First-principles data

Ta6FeAl2 in P-62m by MACE-MPA-0 (machine-learned potential) -> C44 78.07 GPa, Poisson's ratio (Hill) 0.341, longitudinal wave speed cL in a polycrystal 4.462 km/s, transverse acoustic velocity vT in polycrystalline form 2.191 km/s, Debye temperature derived from elastic moduli 287.4 K
Co4PtCu4 in I4/mmm by MACE-MPA-0 (machine-learned potential) -> C44 106.6 GPa, Poisson's ratio (Hill) 0.311, longitudinal wave speed cL in a polycrystal 4.951 km/s, transverse acoustic velocity vT in polycrystalline form 2.592 km/s, Debye temperature derived from elastic moduli 376.4 K
Ti5CoSi2 in P-4m2 by PET-OMat-S (machine-learned potential) -> C44 38.82 GPa, Poisson's ratio (Hill) 0.333, longitudinal wave speed cL in a polycrystal 6.370 km/s, transverse acoustic velocity vT in polycrystalline form 3.185 km/s, Debye temperature derived from elastic moduli 435.5 K
Al2Co5Ni in I4/mmm by EAM (force field) -> C44 64.44 GPa, Poisson's ratio (Hill) 0.354, longitudinal wave speed cL in a polycrystal 5.187 km/s, transverse acoustic velocity vT in polycrystalline form 2.463 km/s, Debye temperature derived from elastic moduli 356.8 K
Ti4NbCN4 in R3m by MACE-MPA-0 (machine-learned potential) -> C44 202.6 GPa, Poisson's ratio (Hill) 0.246, longitudinal wave speed cL in a polycrystal 9.235 km/s, transverse acoustic velocity vT in polycrystalline form 5.363 km/s, Debye temperature derived from elastic moduli 824.7 K
Hg2Zn5S4Se3 in R3m by PET-OMAD-S (machine-learned potential) -> C44 21.74 GPa, Poisson's ratio (Hill) 0.328, longitudinal wave speed cL in a polycrystal 4.048 km/s, transverse acoustic velocity vT in polycrystalline form 2.046 km/s, Debye temperature derived from elastic moduli 243.1 K
Fe2NiZnC in P4/mmm, on the lattice of Fe2NiZnN by PET-OMat-S (machine-learned potential) -> C44 57.81 GPa, Poisson's ratio (Hill) 0.295, longitudinal wave speed cL in a polycrystal 5.953 km/s, transverse acoustic velocity vT in polycrystalline form 3.208 km/s, Debye temperature derived from elastic moduli 481.0 K
Co4PtFe4 in I4/mmm by MACE-MPA-0 (machine-learned potential) -> C44 110.2 GPa, Poisson's ratio (Hill) 0.343, longitudinal wave speed cL in a polycrystal 5.011 km/s, transverse acoustic velocity vT in polycrystalline form 2.451 km/s, Debye temperature derived from elastic moduli 356.2 K
CdZnTiSe4 in I-4 by PET-OMat-S (machine-learned potential) -> C44 15.65 GPa, Poisson's ratio (Hill) 0.285, longitudinal wave speed cL in a polycrystal 2.974 km/s, transverse acoustic velocity vT in polycrystalline form 1.631 km/s, Debye temperature derived from elastic moduli 179.1 K
Mo3NbAl2N2 in P3m1 by PET-MAD-S 1.6 (machine-learned potential) -> C44 121.5 GPa, Poisson's ratio (Hill) 0.256, longitudinal wave speed cL in a polycrystal 6.677 km/s, transverse acoustic velocity vT in polycrystalline form 3.824 km/s, Debye temperature derived from elastic moduli 539.0 K
Ba2ScN4 in I4/mmm by SevenNet-l3i5 (machine-learned potential) -> C44 11.39 GPa, Poisson's ratio (Hill) 0.333, longitudinal wave speed cL in a polycrystal 4.430 km/s, transverse acoustic velocity vT in polycrystalline form 2.215 km/s, Debye temperature derived from elastic moduli 276.1 K
CdTiPt6 in P4/mmm by PET-OMat-S (machine-learned potential) -> C44 91.48 GPa, Poisson's ratio (Hill) 0.332, longitudinal wave speed cL in a polycrystal 4.167 km/s, transverse acoustic velocity vT in polycrystalline form 2.092 km/s, Debye temperature derived from elastic moduli 278.1 K
CsLaSn2O6 in P4/mmm by SevenNet-0 (machine-learned potential) -> C44 74.97 GPa, Poisson's ratio (Hill) 0.265, longitudinal wave speed cL in a polycrystal 5.862 km/s, transverse acoustic velocity vT in polycrystalline form 3.316 km/s, Debye temperature derived from elastic moduli 451.9 K
V3HgN2 in P63/mmc by SevenNet-0 (machine-learned potential) -> C44 20.08 GPa, Poisson's ratio (Hill) 0.444, longitudinal wave speed cL in a polycrystal 4.734 km/s, transverse acoustic velocity vT in polycrystalline form 1.506 km/s, Debye temperature derived from elastic moduli 225.0 K
Ti4MoN5 in I4/mmm by MACE-MPA-0 (machine-learned potential) -> C44 90.15 GPa, Poisson's ratio (Hill) 0.294, longitudinal wave speed cL in a polycrystal 8.566 km/s, transverse acoustic velocity vT in polycrystalline form 4.626 km/s, Debye temperature derived from elastic moduli 721.0 K
CTe2 in R-3m by HSE06+D3 -> C44 0.51 GPa
BaPbAu2As2 in P-3m1 by PET-OMat-S (machine-learned potential) -> C44 24.73 GPa, Poisson's ratio (Hill) 0.302, longitudinal wave speed cL in a polycrystal 3.109 km/s, transverse acoustic velocity vT in polycrystalline form 1.657 km/s, Debye temperature derived from elastic moduli 185.4 K
Pd4Ag2ZnGa in P4/mmm by PET-MAD-S 1.6 (machine-learned potential) -> C44 66.42 GPa, Poisson's ratio (Hill) 0.336, longitudinal wave speed cL in a polycrystal 4.136 km/s, transverse acoustic velocity vT in polycrystalline form 2.056 km/s, Debye temperature derived from elastic moduli 277.7 K
NbRuIr2 in P4/mmm by MACE-MPA-0 (machine-learned potential) -> C44 207.7 GPa, Poisson's ratio (Hill) 0.271, longitudinal wave speed cL in a polycrystal 6.073 km/s, transverse acoustic velocity vT in polycrystalline form 3.404 km/s, Debye temperature derived from elastic moduli 455.7 K
Co2AlGa2 in P-3m1 by MACE-MPA-0 (machine-learned potential) -> C44 53.51 GPa, Poisson's ratio (Hill) 0.284, longitudinal wave speed cL in a polycrystal 5.473 km/s, transverse acoustic velocity vT in polycrystalline form 3.008 km/s, Debye temperature derived from elastic moduli 415.7 K
CdCl2-type CoCl2 by optB88-vdW -> C44 7.38 GPa, maximum local spin moment 2.506 μB, Poisson's ratio (Hill) 0.314 [measured: ordered moment 3.1 μB (rhombohedral, for Co, neutron diffraction)]
TiNb5B3 in R3 by PET-OMat-S (machine-learned potential) -> C44 33.82 GPa, Poisson's ratio (Hill) 0.380, longitudinal wave speed cL in a polycrystal 5.747 km/s, transverse acoustic velocity vT in polycrystalline form 2.531 km/s, Debye temperature derived from elastic moduli 347.3 K
Xe in Fm-3m, at 4 GPa by HSE06+D3 -> C44 12.41 GPa, Poisson's ratio (Hill) 0.323
RuCo3Al4 in P4/mmm by PET-OMat-S (machine-learned potential) -> C44 129.2 GPa, Poisson's ratio (Hill) 0.253, longitudinal wave speed cL in a polycrystal 6.953 km/s, transverse acoustic velocity vT in polycrystalline form 4.000 km/s, Debye temperature derived from elastic moduli 575.5 K